Simulation summary

PET-MAD-S 1.6 (machine-learned potential) run on Ba4Ga in I4/m finished: Hill shear modulus = 9.32 GPa, VRH-averaged elastic modulus E = 22.42 GPa, c11 = 20.83 GPa, c12 = 9.25 GPa, c13 = 4.75 GPa, c33 = 35.28 GPa
DFT (PBEsol) run on SrMnSb2 in P4/nmm (remark: not the ground state) finished: volume = 26 Å³ per atom
rVV10 run on InGa5TeSe5 in Cm finished: incompressibility = 29 GPa
PBEsol+DMFT run on MnRuCoSi in F-43m, neutral Co vacancy defect, cell size N_atoms = 32 finished: largest long-lived d-shell local moment in the paramagnetic state = 3.377 μ_B, instantaneous d-shell moment (maximum over sites) = 3.574 μ_B
DFT-LDA run on In2GaP2Sb in Imm2, Pb replacing Ga, 1/5 substitution finished: theoretical electronic gap between occupied and empty levels = 0.000 eV
hybrid DFT (HSE06) run on ilmenite NiTiO3 in R-3, Mg replacing Ni, 1/8 substitution (remark: not the ground state) finished: theoretical maximum gap around the Fermi energy = 3.999 eV, theoretical electronic gap between occupied and empty levels = 3.999 eV, net spin magnetic moment per cell = 14 μ_B, largest single-site spin moment (m_max) = 1.734 μ_B
DFT (r2SCAN) run on Mg4In2N(110) surface in I4_1/amd, film thickness 7.7 Å finished: mean distance to the closest neighbouring atom = 2.324 angstrom, film thickness (nucleus to nucleus) = 6.521 angstrom, minimum atomic pair distance r_min = 1.982 angstrom
r2SCAN+SOC run on Sc2AgGa2 in C2/m (remark: doubtful: it includes the strain energy of another functional's geometry) finished: heat of formation = -0.5 eV per atom
DFT (r2SCAN) run on MnVSb2O8(010) surface in Cmmm, film thickness 9.8 Å finished: work function φ = 5.7 eV
rVV10 run on cinnabar (HgS) in P3_221, C replacing S, 1/12 substitution finished: substitution energy = 5.5 eV
HSEsol run on Pb2CdS3(001) surface in Immm, film thickness 6.1 Å finished: theoretical E_gap = 0.4 eV
DFT (PBEsol) run on Sc2GaAlN4 in Pm, neutral N vacancy defect (next to 1 Al, 2 Ga and 1 Sc), cell size N_atoms = 32 (remark: doubtful: the moment doesn't fit the electron count, so bands are partly filled on this k-mesh) finished: theoretical maximum gap around the Fermi energy = 1.415 eV, theoretical electronic gap between occupied and empty levels = 0.000 eV
DD-RSH-CAM run on Cd3HgSe4 in Pm, Au replacing Cd (site 1 of 3), 1/12 substitution finished: theoretical maximum gap around the Fermi energy = 0.558 eV, largest single-site spin moment (m_max) = 0.155 μ_B
r2SCAN+rVV10 run on Y3Pt2Ni in P21/m (remark: doubtful: it includes the strain energy of another functional's geometry) finished: heat of formation = -1.0 eV per atom
MS-PBEl run on Mg2AuAg in Fm-3m, (110) surface, 18.5 Å film (remark: doubtful: it includes the strain energy of another functional's geometry) finished: surface energy σ = 0.9 J/m2
HSEsol run on Y3Ge2Si2(001) surface in C2/m, film thickness 13.4 Å finished: work function φ = 3.0 eV
r2SCAN+rVV10 run on FrCdI3 in C2/m finished: heat of formation = -1.4 eV per atom
hybrid DFT (HSE06) run on MoCuAl2 in P4/mmm, neutral Mo vacancy defect, cell size N_atoms = 32 (remark: doubtful) finished: net spin magnetic moment per cell = 3.808 μ_B
DFT (r2SCAN) run on Ti4Ru5Al in P4/mmm finished: unit-cell parameter a = 3.056 angstrom, lattice constant c = 15.21 angstrom, ρ = 8.463 g/cm³, mean distance to the closest neighbouring atom = 2.621 angstrom, minimum atomic pair distance r_min = 2.598 angstrom
r2SCAN+rVV10 run on VGe2 in P6222 finished: density of states N(E) averaged over approximately EF ± 0.4 eV = 0.489 states/eV per atom
HSEsol run on CdHgSSe in P3m1, (11-20) surface, 10.6 Å film finished: theoretical E_gap = 1.7 eV
rev-vdW-DF2 run on Sc3Pt2Ga3, (10-10) film, film thickness ~12 Å, plane indexed on the ordered lattice finished: theoretical E_gap = 0.0 eV
hybrid DFT (HSE06) run on LaRh2CoB in P4/mmm, neutral Co-on-La antisite, 30-atom cell finished: density of states N(E) averaged over approximately EF ± 0.4 eV = 0.282 states/eV per atom, spin polarization near the Fermi level = -27.73 %, net spin magnetic moment per cell = 11.81 μ_B, largest single-site spin moment (m_max) = 2.592 μ_B
TASK run on Sr3SSe2 in Immm, neutral S vacancy, 30-atom cell finished: net spin magnetic moment per cell = 0.012 μ_B, largest single-site spin moment (m_max) = 0.001 μ_B
DFT (r2SCAN) run on TiPt in Pnma finished: density of states N(E) averaged over approximately EF ± 0.2 eV = 0.591 states/eV per atom
AM05 run on TiHf6Zr2 in Amm2 finished: volume = 21 Å³ per atom
hybrid DFT (HSE06) run on InGaBP3 in Cm finished: theoretical maximum gap around the Fermi energy = 1.216 eV, theoretical electronic gap between occupied and empty levels = 1.216 eV
DFT (r2SCAN) run on GeSe2 in Fdd2, Re substituting for Ge (site 1 of 2), 1 in 12 finished: ⟨d⟩ from the doped site to its 4 NNs = 2.454 angstrom, lattice volume change on a per-atom basis = -0.647 %
HISS run on Na3H2I, (100) film, film thickness ~9 Å, plane indexed on the ordered lattice, K replacing the outermost Na atoms finished: theoretical E_gap = 4.2 eV
hybrid DFT (HSE06) run on Ag2O3 in Fdd2, In replacing Ag, 1/12 substitution finished: theoretical maximum gap around the Fermi energy = 1.582 eV, theoretical electronic gap between occupied and empty levels = 1.582 eV
DFT-LDA run on BiSO3F(010) surface in P2_1/m, film thickness 14.2 Å (remark: doubtful: it includes the strain energy of another functional's geometry) finished: surface energy σ = 0.4 J/m2
r2SCAN+SOC run on La4InGe in P21/m, neutral La vacancy (next to 2 Ge and 1 In), 24-atom cell, from the pure elements (remark: doubtful: it includes the strain energy of another functional's geometry) finished: E_form = 0.7 eV